Computed values

| compound | system | functional | remark | anion switching displacement relative to the cations (mean) [Å] | path-averaged dynamical charge of the anion [e] |
|---|---|---|---|---|---|
| wurtzite-type GaN with dysprosium substituted on 16.7% of the cation sites | no applied stress, one quasirandom Ga40Dy8N48 supercell, single-domain homogeneous reversal by way of the h-BN-type structure | r2SCAN+rVV10 | - | 1.242 | -2.99 |
| polar orthorhombic (Pca21) HfO2 | (001) film at -1% biaxial strain, uniform polarization reversal with oxygen crossing the cation planes, through Pbcm | r2SCAN+rVV10 | - | 0.681 | -2.01 |
| polar orthorhombic (Pca21) HfO2 with Ba on 3.12% of the cation sites and compensating vacancies on 1.56% of the O sites | (001) film with εxx = εyy = -3% in the film plane, one Hf31BaO63 SQS supercell, homogeneous reversal via space group Pbcm, O atoms traversing the cation planes | r2SCAN+rVV10 | - | 0.647 | -1.97 |
| polar orthorhombic (Pca21) HfO2 with Er on 6.25% of the cation sites and compensating vacancies on 1.56% of the O sites | stress-free, one quasi-random Hf30Er2O63 cell, uniform polarization reversal with oxygen crossing the cation planes, through Pbcm | r2SCAN+rVV10 | - | 0.701 | -2.03 |
| polar orthorhombic (Pca21) Hf0.5Zr0.5O2 with Ba on 3.12% of the cation sites and compensating vacancies on 1.56% of the O sites | 0 GPa, one Zr16Hf15BaO63 quasirandom supercell, spatially uniform +P to −P switching, tetragonal pathway | r2SCAN+rVV10 | - | 0.516 | -1.97 |
| polar orthorhombic (Pca21) Hf0.5Zr0.5O2 with Ca on 6.25% of the cation sites and W on 6.25% of the cation sites | stress-free, one quasi-random Hf14Zr14Ca2W2O64 cell, uniform polarization reversal with oxygen crossing the cation planes, through Pbcm | r2SCAN+rVV10 | - | 0.703 | -2.02 |
| polar orthorhombic (Pca21) ZrO2 with Gd on 6.25% of the cation sites and compensating vacancies on 1.56% of the O sites | (001) film at +3% biaxial strain, one quasi-random Zr30Gd2O63 cell, uniform polarization reversal with oxygen crossing the cation planes, through Pbcm | r2SCAN+rVV10 | - | 0.787 | -2.09 |
| Pca2_1 ZrO2:(Y,Ti) with 6.25% Y and 3.12% Ti on the cation sublattice and 1.56% charge-compensating V_O on the O sublattice | stress-free boundary conditions, one quasirandom Zr29Y2TiO63 simulation cell, whole-cell polarization switching that swaps polar and spacer layers | r2SCAN+rVV10 | - | 0.522 | -1.97 |
| ZrO2:(Ta,N) in the polar Pca2₁ phase, 12.5% cation-site Ta and 6.25% anion-site N | 0 GPa, one Zr28Ta4O60N4 quasirandom supercell, spatially uniform +P to −P switching, tetragonal pathway | r2SCAN+rVV10 | - | 0.571 | -1.98 |
| polar orthorhombic (Pca21) ZrO2 with Mg on 3.12% of the cation sites and compensating vacancies on 1.56% of the O sites | (111) film with εxx = εyy = -3% in the film plane, one Zr31MgO63 SQS supercell, homogeneous reversal via space group Pbcm, O atoms traversing the cation planes | r2SCAN+rVV10 | - | 0.687 | -1.98 |
| Hf0.5Zr0.5O2 (polar orthorhombic, No. 29) doped with Lu and Ta on 6.25% and 6.25% of the cation sites respectively | 0 GPa, one Hf14Zr14Lu2Ta2O64 quasirandom supercell, spatially uniform +P to −P switching, tetragonal pathway | r2SCAN+rVV10 | - | 0.572 | -1.96 |
| polar orthorhombic (Pca21) ZrO2 with Sc on 12.5% of the cation sites and F on 6.25% of the anion sites | stress-free, one quasi-random Zr28Sc4O60F4 cell, uniform polarization reversal with oxygen crossing the cation planes, through Pbcm | r2SCAN+rVV10 | - | 0.702 | -1.88 |
| polar orthorhombic (space group No. 29) Hf0.5Zr0.5O2 with Sn on 6.25% of cation sites and uncompensated V_O on 3.12% of the O sublattice | 0 GPa, one Hf15Zr15Sn2O62 quasirandom supercell, spatially uniform +P to −P switching, tetragonal pathway | r2SCAN+rVV10 | the tetragonal structure is distorted | 0.469 | -2.03 |
| polar orthorhombic (Pca21) Hf0.5Zr0.5O2 | (001) film at 0% biaxial strain, one quasi-random Hf16Zr16O64 cell, uniform polarization reversal with oxygen crossing the cation planes, through Pbcm | r2SCAN+rVV10 | - | 0.691 | -2.03 |
| HfO2:Al (Pca2₁, Al on 6.25% of cation sites, 1.56% of O sites vacant for charge balance), dopants filling adjacent (010) cation planes in turn | σ = 0, Hf30Al2O63 cell, uniform +P → tetragonal → −P switching | r2SCAN+rVV10 | - | 0.495 | -1.93 |
| polar orthorhombic (Pca21) Hf0.5Zr0.5O2 with Ce on 6.25% of the cation sites | (001) film at -1% biaxial strain, one quasi-random Hf15Zr15Ce2O64 cell, uniform polarization reversal with oxygen crossing the cation planes, through Pbcm | r2SCAN+rVV10 | - | 0.709 | -2.01 |